Computed values

1. monoclinic VAlZr6Hf4N12 (C2): AM05 average DOS within approximately ±0.4 eV of the Fermi level 0.341 states/eV per atom, DOS spin polarization near EF 10.32 %, max. atomic spin moment ms 1.059 μ_B
2. trigonal NbSi3C4 (P3m1), carbon-site phosphorus (P_C) (site 2 of 4), 1 in 16: LAK average DOS within approximately ±0.4 eV of the Fermi level 0.243 states/eV per atom
3. monoclinic GeSi6C6Sn (Cm), neutral carbon on the silicon site (C_Si) (site 2 of 6), 42-atom cell: r2SCAN average DOS within approximately ±0.4 eV of the Fermi level 0.096 states/eV per atom
4. hexagonal WTaS4 (P-6m2): rev-vdW-DF2 average DOS within approximately ±0.4 eV of the Fermi level 0.333 states/eV per atom
5. trigonal ZnCuS2 (P3m1), copper-site antimony (Sb_Cu), under +2% of biaxial strain in the (0001) plane, 1 in 9: PBEsol average DOS within approximately ±0.4 eV of the Fermi level 0.379 states/eV per atom
6. TiMoS2Se2 (P3m1): GFN1-xTB (tight binding) (remark: doubtful: it relaxed to a cell whose proportions differ from the given one's by over 8%) average DOS within approximately ±0.4 eV of the Fermi level 0.491 states/eV per atom
7. trigonal Al3NiCo2 (P-3m1), neutral missing cobalt atom (v_Co), 36-atom cell: PBE average DOS within approximately ±0.4 eV of the Fermi level 0.523 states/eV per atom, DOS spin polarization near EF 6.83 %, max. atomic spin moment ms 0.606 μ_B
8. tetragonal NbTaHfC3 (I4mm), niobium-site tungsten (W_Nb), 1 in 5: r2SCAN average DOS within approximately ±0.4 eV of the Fermi level 0.304 states/eV per atom
9. trigonal NbHfC2 (P3m1), carbon-site phosphorus (P_C), 1 in 18: r2SCAN average DOS within approximately ±0.4 eV of the Fermi level 0.336 states/eV per atom
10. orthorhombic SnZn6La2Ge2 (Amm2): vdW-DF2 average DOS within approximately ±0.4 eV of the Fermi level 0.309 states/eV per atom, formation energy referenced to the P-62m phases of La2Zn6Ge3 and La2Zn6Sn3 7.283 meV atom⁻¹
11. W2Mo2Ge3Si5 (Amm2): r2SCAN average DOS within approximately ±0.4 eV of the Fermi level 0.127 states/eV per atom
12. NbWS3Se (P3m1), neutral S-on-W antisite, 24-atom cell: GFN1-xTB (tight binding) average DOS within approximately ±0.4 eV of the Fermi level 0.655 states/eV per atom
13. trigonal Ta4CN (P-3m1): PBEsol average DOS within approximately ±0.4 eV of the Fermi level 0.353 states/eV per atom
14. trigonal Pt3SSe5 (P3m1), platinum-site indium (In_Pt) (site 2 of 3), 1 in 12: rev-vdW-DF2 average DOS within approximately ±0.4 eV of the Fermi level 0.228 states/eV per atom
15. Hf4Zr4C3N5 (P1), neutral C vacancy (next to 3 Hf and 3 Zr), 32-atom cell: PBEsol average DOS within approximately ±0.4 eV of the Fermi level 0.269 states/eV per atom
16. tetragonal Ga4Sr (I4/mmm), gallium-site cadmium (Cd_Ga) (4-fold site), 2.78% Cd: PBEsol average DOS within approximately ±0.4 eV of the Fermi level 0.267 states/eV per atom
17. cubic Co4TiSc (F-43m), neutral missing titanium atom (v_Ti), 24-atom cell: PBE (remark: doubtful) average DOS within approximately ±0.4 eV of the Fermi level 1.268 states/eV per atom, DOS spin polarization near EF -40.28 %, cell spin magnetic moment 13.36 μ_B, max. atomic spin moment ms 1.261 μ_B
18. diamond-cubic Ge (Fd-3m), arsenic at a substitutional site (As_Ge), 1 in 32: r2SCAN average DOS within approximately ±0.4 eV of the Fermi level 0.178 states/eV per atom
19. TaWC2 (Pmm2), neutral Ta vacancy, 32-atom cell: rev-vdW-DF2 average DOS within approximately ±0.4 eV of the Fermi level 0.456 states/eV per atom
20. D023 ZrAl3 (I4/mmm), Hg substituting for Al (site 3 of 3), 16.7% Hg: WC average DOS within approximately ±0.4 eV of the Fermi level 0.341 states/eV per atom
21. orthorhombic Zn3Ni3Ge2 (Pmm2), germanium-site silicon (Si_Ge) (site 1 of 2), 25% Si: vdW-DF2 average DOS within approximately ±0.4 eV of the Fermi level 0.407 states/eV per atom
22. C54 TiGe2, titanium-site tantalum (Ta_Ti), 25% Ta: rVV10 average DOS within approximately ±0.4 eV of the Fermi level 0.340 states/eV per atom
23. orthorhombic Pb2TiZr (Pmma), titanium-site tungsten (W_Ti), 12.5% W: LDA average DOS within approximately ±0.4 eV of the Fermi level 0.710 states/eV per atom
24. tetragonal Pt8Si3Ge (I4/mmm): PBE average DOS within approximately ±0.4 eV of the Fermi level 0.269 states/eV per atom
25. WMoS2O2 (Cmmm): revTPSS average DOS within approximately ±0.4 eV of the Fermi level 0.544 states/eV per atom
26. rhombohedral Nb2CS2 (R-3m): PBE average DOS within approximately ±0.4 eV of the Fermi level 0.289 states/eV per atom
27. trigonal PdNi (P-3m1), palladium-site copper (Cu_Pd) (next to 3 Ni and 9 Pd), 16.7% Cu: PBEsol average DOS within approximately ±0.4 eV of the Fermi level 1.440 states/eV per atom, DOS spin polarization near EF -49.93 %, cell spin magnetic moment 4.913 μ_B, max. atomic spin moment ms 0.811 μ_B
28. orthorhombic AlIn3Sb3As (Pmmm), indium-site cadmium (Cd_In) (site 2 of 2), 16.7% Cd: PBEsol average DOS within approximately ±0.4 eV of the Fermi level 0.515 states/eV per atom
29. tetragonal Cu3LaBa2O6 (P4/mmm): AM05 average DOS within approximately ±0.4 eV of the Fermi level 0.250 states/eV per atom
30. trigonal VSi2 (P3_112), silicon-site arsenic (As_Si), 1 in 18: PBE average DOS within approximately ±0.4 eV of the Fermi level 0.477 states/eV per atom
31. orthorhombic Mo5Ti2 (Fmmm), molybdenum-site tantalum (Ta_Mo) (next to 6 Mo and 2 Ti), 20% Ta: PBE average DOS within approximately ±0.4 eV of the Fermi level 0.947 states/eV per atom
32. hexagonal MoW2N3 (P-6m2), neutral missing tungsten atom (v_W), under +2% of biaxial strain in the (0001) plane, 24-atom cell: PBEsol average DOS within approximately ±0.4 eV of the Fermi level 0.461 states/eV per atom